Simulation summary

HSE06 gives the (110) surface of Si (Ia-3) (14.1 Å film, hydrogen-capped) an electron affinity of 4.16 eV.